First-principles data

According to r2SCAN+rVV10, P21/c monoclinic Hf$_{0.5}$Zr$_{0.5}$O$_2$ in which S occupies 1.56% of the anion sites (0 GPa, Hf$_{16}$Zr$_{16}$O$_{63}$S quasirandom supercell, single configuration) has a Z*(Hf), mean of 5.18 e, a Z*(Zr), mean of 5.28 e, a Z*(O), mean of -2.63 e and a Z*(S), mean of -1.92 e.